Calculated properties

formula	case	theory	Bader charge of Sr (ground state) [e]
hexagonal La2O3	Si_La-Sr_La pair, charge 0, atom: Sr with 7 O at 2.41 to 2.90 Å, part of the defect	DFT (r2SCAN)	1.58